Crystal; Case; Theory; Remark; Carbon-13 contact hyperfine coupling [MHz]; b(¹³C) (where A∥ = a + 2b) [MHz]; N↑ − N↓ in the atom's Voronoi cell [electrons]
4H-silicon carbide; Al_Si–Be_Si complex, 4H polytype, charge -1, spin 1, on the hexagonal site of Si and the hexagonal site of Si, about C1 symmetry, nucleus: C with 3 Si at 1.86 to 1.88 Å and 1 Be at 1.90 Å, 3.2 Å from the atom with the most spin; DD-PBE0 on HSE06 geometries; the ground state is unsure; 23.0; 10.8; 0.242
cubic diamond (carbon); Be_C center, charge -1, spin 1/2, about C3v symmetry, nucleus: C with 4 C at 1.53 to 1.55 Å, 2.41 Å from the atom with the most spin, mean of 3 alike; DD-PBE0 on HSE06 geometries; -; 22.8; 5.13; 0.037